| formula | symmetry | system | method | maximum first-shell Pd–neighbour separation r_max [Å] | out-of-plane strain ε⊥ for the (001) orientation [%] |
|---|---|---|---|---|---|
| MnCoPd₂Ni₈ | P-1 | biaxial ε∥ = +2.4%, (001) plane | r2SCAN meta-GGA | 2.646 | -1.539 |